First-principles data

| Crystal | Symmetry | System | Method | Remark | E_f [eV atom⁻¹] |
|---|---|---|---|---|---|
| AgSbGa2S5 | P3m1 | free-standing 2D crystal, 1 layer thick | r2SCAN+D3(BJ) | doubtful: it includes the strain energy of another functional's geometry | -0.48 |
| KTlS | P21/m | - | PBEsol | - | -0.73 |
| CuCdSi2P4 | I-4 | - | PET-OMAD-S (machine-learned potential) | - | -0.15 |
| Y3CBi | P63/mmc | - | SevenNet-l3i5 (machine-learned potential) | - | -0.65 |
| Ni4ZrHf2Si4 | Immm | - | HSE06 | - | -0.93 |
| Nb5Ta8 | P-1 | - | MACE-MPA-0 (machine-learned potential) | - | -0.01 |
| Sc2Te3 | Fddd | - | HSE06 | - | -1.46 |
| Ti6C3O2 | C2/m | - | HSE06 | - | -1.65 |
| Au4ZrSc5 | P4/mmm | - | r2SCAN | - | -0.70 |
| HgCd3MgTe5 | Cm | - | PET-OMat-S (machine-learned potential) | - | -0.48 |
| NiCuIr2Ti12 | Fm-3 | - | SCAN+rVV10 | doubtful: it includes the strain energy of another functional's geometry | -0.44 |
| BeCd5S3Te3 | Cm | - | WC | - | -0.50 |
| Sc3GeTe2 | C2/c | - | PET-OMat-S (machine-learned potential) | - | -1.09 |
| MgIn3Ga2O8 | Imm2 | - | AM05 | doubtful: it includes the strain energy of another functional's geometry | -1.75 |
| Al2Ga3P3Sb2 | R3m | - | PET-OMAD-S (machine-learned potential) | - | -0.26 |
| CuIrBa | C2/m | - | HSE06 | doubtful: it includes the strain energy of another functional's geometry | -0.09 |
| Mg3Ca4 | R-3 | - | LDA | doubtful: it includes the strain energy of another functional's geometry | -0.05 |
| La5NS4 | I4/mmm | - | HSE06 | doubtful: it includes the strain energy of another functional's geometry | -2.11 |
| GaIn4AsSb4 | I-4m2 | - | PBEsol | - | -0.09 |
| Au2SiTe4 | I-42m | - | r2SCAN | - | -0.01 |
| Hg2Cd3S2Te3 | R3m | - | r2SCAN | - | -0.44 |
| CdZnSnPbAs4 | I-4 | - | PBEsol+D3(BJ) | doubtful: it includes the strain energy of another functional's geometry | 0.04 |
| Ti5SeS3 | Cm | - | PBEsol | - | -1.34 |
| Cu3MgO4 | Cmmm | - | TPSS | doubtful: it includes the strain energy of another functional's geometry | -1.02 |